{"compound": "Cu4Al", "space_group": "I4/m, tetragonal", "system": "(1 1 0) facet, d_slab = 12.2 Å", "method": "HSE06", "work function Φ [eV]": 4.13}
{"compound": "A15 Cr", "system": "(1 1 1) facet, d_slab = 4.2 Å", "method": "r2SCAN", "remark": "doubtful", "work function Φ [eV]": 3.44, "observed": "Cr (Im-3m): work function 4.6 eV (average value)"}
{"compound": "MnCo2Ga8", "space_group": "Cmmm", "system": "(110) surface, 12.8 Å film", "method": "r2SCAN", "remark": "doubtful", "work function Φ [eV]": 4.47}
{"compound": "Ba4SrAu5", "space_group": "P4/mmm", "system": "(110) surface, 5.5 Å film", "method": "r2SCAN", "work function Φ [eV]": 2.18}
{"compound": "Ca3PtAl3Sn2", "system": "thin film exposing the (10-10) face, roughly 12 angstroms thick, using the ordered phase's crystallographic axes", "method": "mBEEF", "work function Φ [eV]": 3.41}
{"compound": "CrRu3", "space_group": "Pmmn, orthorhombic", "system": "(1 0 0) facet, d_slab = 8.4 Å", "method": "r2SCAN", "work function Φ [eV]": 4.73}
{"compound": "TaPd3", "system": "thin film exposing the (10-10) face, t_film ≈ 14 Å, surface ∥ parent {10-10}_hex, Pt replacing the outermost Pd", "method": "PBEsol", "work function Φ [eV]": 5.19}
{"compound": "MoIr3", "space_group": "P63/mmc", "system": "(0001) surface, 8.7 Å film", "method": "optB86b-vdW", "work function Φ [eV]": 5.53}
{"compound": "Pd3AuBi2Sb6", "space_group": "R-3, rhombohedral", "system": "(0001) facet, d_slab = 11.1 Å", "method": "r2SCAN+SOC", "work function Φ [eV]": 4.25}
{"compound": "Zr3TiS8", "system": "v_S× (next to 1 Ti and 2 Zr) in a sheet, 36-atom supercell", "method": "PBEsol", "remark": "doubtful", "work function Φ [eV]": 5.30}
{"compound": "Ag2In3", "space_group": "C2/m", "system": "(100) surface, 9.0 Å film", "method": "TM", "work function Φ [eV]": 4.16}
{"compound": "Ti2RhN", "space_group": "R-3m, rhombohedral", "system": "(11-20) facet, d_slab = 7.3 Å", "method": "r2SCAN", "work function Φ [eV]": 3.50}
{"compound": "RuPt2Al4", "space_group": "R-3m, rhombohedral", "system": "(0001) facet, d_slab = 13.7 Å", "method": "PBEsol", "work function Φ [eV]": 4.70}
{"compound": "Pd", "space_group": "R-3m, rhombohedral", "system": "(0001) facet, d_slab = 4.5 Å", "method": "PBEsol", "work function Φ [eV]": 5.35, "observed": "Pd (Fm-3m): work function 4.99 eV (Richardson value, thermionic emission)"}
{"compound": "CaLa2Ir", "system": "thin film exposing the (11-20) face, ≈8-Å-thick layer with the outermost Ca substituted by Y, indices in the ordered crystal's lattice basis", "method": "r2SCAN", "work function Φ [eV]": 2.94}
{"compound": "VMo3", "space_group": "Immm, orthorhombic", "system": "(0 1 0) facet, d_slab = 6.5 Å", "method": "LDA", "work function Φ [eV]": 5.26}
{"compound": "Sc6Si2C", "space_group": "Fm-3m, cubic", "system": "(1 1 1) facet, d_slab = 5.0 Å", "method": "r2SCAN", "work function Φ [eV]": 3.81}
{"compound": "Hf5MoRu4", "space_group": "P4/mmm, tetragonal", "system": "(1 0 1) facet, d_slab = 12.6 Å", "method": "r2SCAN+SOC", "work function Φ [eV]": 3.71}
{"compound": "Sc2ZrN3", "space_group": "P-3m1, trigonal", "system": "(10-10) facet, d_slab = 5.5 Å", "method": "r2SCAN+SOC", "work function Φ [eV]": 3.73}
{"compound": "Fe4Co3", "space_group": "I4/mmm", "system": "(100) surface, 7.0 Å film", "method": "LDA", "work function Φ [eV]": 3.81}
{"compound": "Zr6MoRh", "space_group": "I4/mmm, tetragonal", "system": "(1 0 0) facet, d_slab = 11.6 Å", "method": "HSE06", "work function Φ [eV]": 3.97}
{"compound": "Gd2BiO2", "space_group": "I4/mmm, tetragonal", "system": "(1 0 0) facet, d_slab = 5.8 Å", "method": "PBEsol", "remark": "doubtful", "work function Φ [eV]": 2.92}
{"compound": "Y5PdTe4", "system": "thin film exposing the (110) face, ≈13-Å-thick layer with the outermost Te substituted by Se, indices in the ordered crystal's lattice basis", "method": "PBEsol", "work function Φ [eV]": 3.15}
{"compound": "Mg2Pd3Sb", "space_group": "P-3m1, trigonal", "system": "(10-10) facet, d_slab = 11.7 Å", "method": "vdW-DF3-opt1", "work function Φ [eV]": 4.47}
{"compound": "K5CuSb2", "space_group": "R-3m, rhombohedral", "system": "(10-10) facet, d_slab = 8.5 Å", "method": "BLYP", "work function Φ [eV]": 1.24}
{"compound": "PtAg5", "system": "(10-10) film, about 13 Å thick ({11-20} on the underlying hexagonal axes)", "method": "GAM", "work function Φ [eV]": 4.11}
{"compound": "Hf2ZnC", "space_group": "R-3m, rhombohedral", "system": "(11-20) facet, d_slab = 8.1 Å", "method": "SG4", "work function Φ [eV]": 3.17}
{"compound": "Y2NiN2", "space_group": "I4/mmm, tetragonal", "system": "(0 0 1) facet, d_slab = 11.9 Å", "method": "r2SCAN", "work function Φ [eV]": 2.39}
{"compound": "Sc2SbSe", "space_group": "P-6m2, hexagonal", "system": "(11-20) facet, d_slab = 7.9 Å", "method": "mBEEF", "work function Φ [eV]": 4.03}
{"compound": "TiNbSi4", "space_group": "C2/m, monoclinic", "system": "(0 0 1) facet, d_slab = 21.5 Å", "method": "r2SCAN", "work function Φ [eV]": 4.43}
{"compound": "TiMoGe4", "system": "thin film exposing the (110) face, ≈8-Å-thick layer with the outermost Ge substituted by Si, indices in the ordered crystal's lattice basis", "method": "LDA", "work function Φ [eV]": 4.53}
{"compound": "TiNb2CN2", "space_group": "I4/mmm, tetragonal", "system": "(1 1 0) facet, d_slab = 6.5 Å", "method": "r2SCAN+SOC", "work function Φ [eV]": 2.95}